Computed values

adsorbed HI on Ru(0001) with preadsorbed Cl at 6.9 atoms/nm², periodic surface cell of 1.02 square nanometres by rev-vdW-DF2 → shortest I–Ru bond length between adsorbate and surface 2.77 Å, d(I–H) in the adsorbate 1.65 Å